Task: estimate the r²SCAN result for AlGa2N6Sc3 [Cm] (at 4 GPa).
Answer: unit cell dimension a 11.26 Å, unit cell dimension b 3.354 Å, unit-cell parameter c 7.667 Å, mass density 4.444 g/cc, mean NN distance 1.958 Å and shortest N nearest-neighbour distance 1.839 Å

Q: What does PET-OMAD-S+D3(BJ) (machine-learned potential) give for SbScSe2Te [R3m]?
A: The atomic volume is 24.6 Å³/atom.

Task: estimate the r²SCAN result for a two-dimensional (2D) nanosheet of ordered Sn0.5Ge0.5Bi2Te4 (+3.6% biaxial strain in its plane).
Answer: strain energy per atom 18.13 meV per atom and mean in-plane 2D stress (positive = tensile) 3.234 N/m

Task: estimate the LDA result for CoNi3Si2 [P2_1/m] (+3.6% biaxial strain in the (001) plane).
Answer: atomic volume 10.7 Å³/atom

Task: estimate the HSE06@PBE result for Mo4Te3S5 [Cm] (-1.5% biaxial strain in the (100) plane).
Answer: computed direct gap Eg,dir 1.337 eV

Q: What does GGA-PBE give for wurtzite InP [P6_3mc]?
A: The G_Hill is 31.07 GPa, the Hill-averaged Young's modulus is 79.41 GPa, the C11 is 104.6 GPa, the C12 is 42.33 GPa and the C13 is 30.53 GPa.
Measurements on InP (F-43m) find a shear modulus of 33 GPa. Measurements on InP (zincblende, F-43m) find a Young's modulus of 93.8 GPa (isotropic polycrystal average).

Q: What does LDA give for Co3Fe4Pd [P4/mmm] (P4/mmm order with 33% unlike pairs)?
A: The mass density is 9.403 g/cc and the mean NN distance is 2.398 Å.

Q: What does GGA-PBE give for InGa5N6 [Cm] (-2% biaxial strain in the (001) plane)?
A: The d_max from N to its first coordination shell is 2.143 Å and the (001) out-of-plane strain is 1.479 %.

Task: estimate the GGA-PBEsol result for Al2FeMnPt4 [R-3m].
Answer: atomic volume 14.2 Å³/atom

Q: What does GGA-PBE give for a two-dimensional (2D) nanosheet of MoNbSe4 (+2.25% biaxial strain in its plane)?
A: The N(E) within ~0.2 eV of EF is 0.574 states/eV per atom, the strain energy per atom is 11.32 meV per atom and the mean in-plane 2D stress (positive = tensile) is 2.453 N/m.

Task: estimate the MACE-MPA-0 (machine-learned potential) result for 1T-PdTe2 (+2% biaxial strain in the (0001) plane) (remark: without LO-TO splitting).
Answer: maximum zone-center phonon frequency (no LO-TO splitting) 148 cm^-1

Q: What does SCAN give for cubic Br3CsPb (+2% biaxial strain in the (111) plane, other dimensions held) (remark: doubtful)?
A: The strain energy per atom is 4.012 meV per atom.

Task: estimate the r²SCAN result for BrClF2Pb2 [P4mm] (+3% uniaxial strain along [100]).
Answer: mean electronic dielectric constant ε∞ 4.448 and direction-averaged n(0) 2.109

Q: What does MACE-MPA-0 (machine-learned potential) give for BaCd2Sb2 [P-3m1]?
A: The atomic volume is 33.2 Å³/atom.

Task: estimate the r²SCAN result for B1 ClLi (at 1.5 GPa) (remark: doubtful).
Answer: electron band mass 0.43 m_e

Q: What does RPBE give for AuBiPd3Sn [P3m1]?
A: The N(E) within ~0.2 eV of EF is 0.511 states/eV per atom.